{"compound": "tetragonal GdIr6SnB2", "space_group": "P4/mmm, #123", "method": "DFT-PBE", "maximum on-site magnetic moment [Bohr magnetons]": 6.94, "magnetisation μ0M [T]": 0.00, "abs(P(EF)) [%]": 0.0, "energy advantage of parallel spin alignment over the best alternative arrangement [meV per magnetic atom]": -1}
{"compound": "monoclinic LiMnFeF6", "space_group": "P2_1, #4", "method": "r²SCAN+U", "maximum on-site magnetic moment [Bohr magnetons]": 4.15, "magnetisation μ0M [T]": 0.00, "energy advantage of parallel spin alignment over the best alternative arrangement [meV per magnetic atom]": -94}
{"compound": "Ca7LaRu", "space_group": "Cmcm", "method": "DFT-r2SCAN", "maximum on-site magnetic moment [Bohr magnetons]": 0.05, "magnetisation μ0M [T]": 0.02, "abs(P(EF)) [%]": 3}
{"compound": "orthorhombic FeOBr", "space_group": "Pmmn, #59", "method": "r²SCAN+rVV10", "maximum on-site magnetic moment [Bohr magnetons]": 3.70, "magnetisation μ0M [T]": 0.00, "energy advantage of parallel spin alignment over the best alternative arrangement [meV per magnetic atom]": -177}
{"compound": "NaMo2OF5", "space_group": "C2", "method": "DFT-r2SCAN", "maximum on-site magnetic moment [Bohr magnetons]": 1.38, "magnetisation μ0M [T]": 0.00, "energy advantage of parallel spin alignment over the best alternative arrangement [meV per magnetic atom]": -150.4}
{"compound": "cubic CsTcBr3", "space_group": "Pm-3m, #221", "method": "r²SCAN+rVV10", "maximum on-site magnetic moment [Bohr magnetons]": 3.62, "magnetisation μ0M [T]": 0.00, "energy advantage of parallel spin alignment over the best alternative arrangement [meV per magnetic atom]": -307}
{"compound": "CoPtO3", "space_group": "Fddd", "method": "r²SCAN+U", "maximum on-site magnetic moment [Bohr magnetons]": 2.59, "magnetisation μ0M [T]": 0.00, "energy advantage of parallel spin alignment over the best alternative arrangement [meV per magnetic atom]": -4}
{"compound": "trigonal CaFe2O6", "space_group": "P-31m, #162", "method": "r²SCAN+U", "maximum on-site magnetic moment [Bohr magnetons]": 2.63, "magnetisation μ0M [T]": 0.00, "energy advantage of parallel spin alignment over the best alternative arrangement [meV per magnetic atom]": -73.9}
{"compound": "Ca3La3Sb4", "space_group": "P4/nmm", "method": "DFT-r2SCAN", "maximum on-site magnetic moment [Bohr magnetons]": 0.12, "magnetisation μ0M [T]": 0.00, "abs(P(EF)) [%]": 19, "energy advantage of parallel spin alignment over the best alternative arrangement [meV per magnetic atom]": 38.1}
{"compound": "monoclinic Ca2MnCl6", "space_group": "C2/m, #12", "method": "r²SCAN+U", "remark": "the magnetic order is undecided", "maximum on-site magnetic moment [Bohr magnetons]": 4.50, "magnetisation μ0M [T]": 0.18, "energy advantage of parallel spin alignment over the best alternative arrangement [meV per magnetic atom]": 0.0}
{"compound": "orthorhombic Ag2CuO2", "space_group": "Immm, #71", "method": "DFT-r2SCAN", "maximum on-site magnetic moment [Bohr magnetons]": 0.55, "magnetisation μ0M [T]": 0.00, "abs(P(EF)) [%]": 0.0, "energy advantage of parallel spin alignment over the best alternative arrangement [meV per magnetic atom]": -19}
{"compound": "cubic Ba2NiTeO6", "space_group": "Fm-3m, #225", "method": "DFT-r2SCAN", "maximum on-site magnetic moment [Bohr magnetons]": 1.66, "magnetisation μ0M [T]": 0.00, "energy advantage of parallel spin alignment over the best alternative arrangement [meV per magnetic atom]": -41}
{"compound": "α-MoCl4", "method": "r²SCAN+U+rVV10", "maximum on-site magnetic moment [Bohr magnetons]": 1.43, "magnetisation μ0M [T]": 0.00, "energy advantage of parallel spin alignment over the best alternative arrangement [meV per magnetic atom]": -2}
{"compound": "NiRuP", "space_group": "Pnma", "method": "DFT-r2SCAN", "maximum on-site magnetic moment [Bohr magnetons]": 0.10, "magnetisation μ0M [T]": 0.05, "abs(P(EF)) [%]": 24, "energy advantage of parallel spin alignment over the best alternative arrangement [meV per magnetic atom]": 0.0}
{"compound": "LuFeBe4", "space_group": "P-6m2", "method": "DFT-r2SCAN", "maximum on-site magnetic moment [Bohr magnetons]": 2.44, "magnetisation μ0M [T]": 0.00, "abs(P(EF)) [%]": 0.0, "energy advantage of parallel spin alignment over the best alternative arrangement [meV per magnetic atom]": -123}
{"compound": "orthorhombic CrFeNi2", "space_group": "Pmma, #51", "method": "DFT-r2SCAN", "maximum on-site magnetic moment [Bohr magnetons]": 3.06, "magnetisation μ0M [T]": 0.00, "abs(P(EF)) [%]": 0.0, "energy advantage of parallel spin alignment over the best alternative arrangement [meV per magnetic atom]": -140}
{"compound": "hexagonal UAgP", "space_group": "P6_3/mmc, #194", "method": "DFT-PBE", "maximum on-site magnetic moment [Bohr magnetons]": 2.41, "magnetisation μ0M [T]": 0.56, "abs(P(EF)) [%]": 52, "energy advantage of parallel spin alignment over the best alternative arrangement [meV per magnetic atom]": 14}
{"compound": "orthorhombic LuMnV2O6", "space_group": "Pmc2_1, #26", "method": "DFT-r2SCAN", "maximum on-site magnetic moment [Bohr magnetons]": 4.05, "magnetisation μ0M [T]": 0.34, "abs(P(EF)) [%]": 100, "energy advantage of parallel spin alignment over the best alternative arrangement [meV per magnetic atom]": -16}
{"compound": "HfMn3Rh4", "space_group": "Im-3m", "method": "DFT-r2SCAN", "maximum on-site magnetic moment [Bohr magnetons]": 3.94, "magnetisation μ0M [T]": 1.34, "abs(P(EF)) [%]": 58, "energy advantage of parallel spin alignment over the best alternative arrangement [meV per magnetic atom]": 27}
{"compound": "monoclinic Li2Mn2(PO4)3", "space_group": "P2_1/c, #14", "method": "r²SCAN+U", "remark": "the magnetic order is undecided", "maximum on-site magnetic moment [Bohr magnetons]": 3.36, "magnetisation μ0M [T]": 0.00, "energy advantage of parallel spin alignment over the best alternative arrangement [meV per magnetic atom]": 0.0}
{"compound": "monoclinic ZrV2S4", "space_group": "C2/m, #12", "method": "r²SCAN+D4", "maximum on-site magnetic moment [Bohr magnetons]": 2.06, "magnetisation μ0M [T]": 0.00, "energy advantage of parallel spin alignment over the best alternative arrangement [meV per magnetic atom]": -165}
{"compound": "KBiFe2O5", "space_group": "P4/mmm", "method": "r²SCAN+U", "maximum on-site magnetic moment [Bohr magnetons]": 3.71, "magnetisation μ0M [T]": 0.00, "energy advantage of parallel spin alignment over the best alternative arrangement [meV per magnetic atom]": -293}
{"compound": "orthorhombic CrOF", "space_group": "Cmcm, #63", "method": "r²SCAN+rVV10", "remark": "the magnetic order is undecided", "maximum on-site magnetic moment [Bohr magnetons]": 2.42, "magnetisation μ0M [T]": 0.98, "energy advantage of parallel spin alignment over the best alternative arrangement [meV per magnetic atom]": 0.0}
{"compound": "trigonal Mn2VF6", "space_group": "P312, #149", "method": "r²SCAN+U", "maximum on-site magnetic moment [Bohr magnetons]": 4.30, "magnetisation μ0M [T]": 0.31, "energy advantage of parallel spin alignment over the best alternative arrangement [meV per magnetic atom]": -28}